First-principles data

Q: What does GGA-PBE give for the (100) surface of Ti4CN in Cmmm (10.6 Å film)?
A: The surface energy per unit area is 2.57 J/m².

Q: What does rigid-ion Morse (force field) give for SnSiO4(100) in Pmn21 (d_slab = 4.4 Å)?
A: The surface energy per unit area is 2.11 J/m².

Task: estimate the WC result for a (100) slab of ZrTa2 intermetallic in I4/mmm (d_slab = 5.0 Å) (remark: doubtful: it includes the strain energy of another functional's geometry).
Answer: surface energy per unit area 2.32 J/m²

Task: estimate the PET-OMat-S+D3(BJ) (machine-learned potential) result for a (11-20) slab of gallium aluminum antimonide (Ga2AlSb3) in P3m1 (d_slab = 8.8 Å).
Answer: surface energy per unit area 0.70 J/m²

Task: estimate the MACE-MPA-0 (machine-learned potential) result for 2H-LiNbS2(11-20) in P63/mmc (d_slab = 8.3 Å).
Answer: surface energy per unit area 1.16 J/m²

Task: estimate the PBE+D3(BJ) result for a (100) slab of gallium aluminum arsenide (GaAl2As3) in Imm2 (d_slab = 4.1 Å) (remark: doubtful: it includes the strain energy of another functional's geometry).
Answer: surface energy per unit area 0.75 J/m²

Task: estimate the rVV10 result for a (10-10) slab of hafnium nitride (HfN) in P63/mmc (d_slab = 13.6 Å) (remark: doubtful: it includes the strain energy of another functional's geometry).
Answer: surface energy per unit area 2.29 J/m²

Task: estimate the revTPSS result for a (11-20) slab of cadmoselite (CdSe) (d_slab = 4.3 Å) (remark: doubtful: it includes the strain energy of another functional's geometry).
Answer: surface energy per unit area 0.23 J/m²

Q: What does GGA-PBE give for a (100) slab of titanium nickel silicide (TiNiSi2) in Pmn21 (d_slab = 3.8 Å)?
A: The surface energy per unit area is 1.44 J/m².

Task: estimate the GGA-PBEsol result for a (101) slab of hafnium germanide (Hf2Ge) in I4/mcm (d_slab = 10.3 Å).
Answer: surface energy per unit area 2.19 J/m²

Task: estimate the PBE+D3(BJ) result for K3Cl2Br(001) in Immm (d_slab = 20.7 Å).
Answer: surface energy per unit area 0.46 J/m²

Task: estimate the GGA-PBE result for In3Ga2As4Sb(100) in Imm2 (d_slab = 4.2 Å).
Answer: surface energy per unit area 0.38 J/m²

Q: What does GGA-PBE give for a (010) slab of yttrium gallium tin arsenide (Y2GaSn2As) in Amm2 (d_slab = 8.8 Å)?
A: The surface energy per unit area is 0.64 J/m².

Task: estimate the vdW-DF-cx result for CrMoCN(11-20) in P3m1 (d_slab = 7.0 Å) (remark: doubtful: it includes the strain energy of another functional's geometry).
Answer: surface energy per unit area 3.11 J/m²

Q: What does PET-OMat-S (machine-learned potential) give for Hf6CN5(100) in C2/m (d_slab = 13.5 Å)?
A: The surface energy per unit area is 1.03 J/m².

Task: estimate the GGA-PBEsol result for a (10-10) slab of zirconium vanadium nitride (Zr2VN3) in P-3m1 (d_slab = 5.4 Å) (remark: doubtful).
Answer: surface energy per unit area 2.40 J/m²